Calculated properties

Crystal & Case & Theory & Remark & Result \\
\hline
aqueous Ge–Si cleavage intermediate of GeH(SiH3)F-SiH3 (cluster model for SiGe) with HF as the attacking reagent & 3 further explicit waters, etchant at 1 mol/L, associative path; at this point: adduct & ωB97M-V/SMD//B3LYP-D4 & - & Wiberg index of the scissile Ge–Si bond to the leaving group 0.97; central Ge atomic charge (IAO) 0.56 e; intrinsic atomic orbital (IAO) charge of the departing silicon 0.42 e \\
the reaction CCH2CH2CCCHCHC* → CCH2CH2C* + CCHCHC* on Ru(0001) & - & rev-vdW-DF2 & not checked against measurements & ΔE of reaction with adsorbates at infinite separation -0.43 eV \\
SiCl2/Ni(111) & - & rev-vdW-DF2 & - & adsorption-induced change in zero-point energy 0.04 eV; total net Bader charge summed over the adsorbate atoms 0.21 e; work function change upon adsorption at one adsorbate per 0.85 nm² 0.05 eV; maximum harmonic vibrational wavenumber of the adsorbate 554 1/cm \\
Cu6 supported on 4H-SiC(0001) with one H bonded to every surface Si atom & most stable isomer not lying flat on the surface & r²SCAN+rVV10 & - & closest Cu···Cu contact within the cluster 2.28 angstrom; shortest interatomic distance to H in the surface 1.59 angstrom; sum of the Bader charges of the cluster atoms 0.15 e; μ_spin(cluster), Hirshfeld 0.0 Bohr magnetons; cluster–support adhesion energy, E_adh (gas-phase cluster fixed in the adsorbed geometry as reference, positive for binding) 1.81 eV \\